Compound  Symmetry  System  Functional  Electronic density of states near the Fermi level (within about 0.4 eV) [states/eV per atom]
BaMgCuSe3  Cmcm  I substituting for Se (4-fold site), 1 in 18  r²SCAN  0.657
TiNbWAl₅  P4/mmm  substitutional rhenium on the tungsten site, 1 in 4  HISS  0.400
Ba₂CuPoO₆  Fm3̄m  substitutional phosphorus on the polonium site, 1 in 4  BLYP  0.492
Ag5Cu2  C2/m  -  r²SCAN  0.258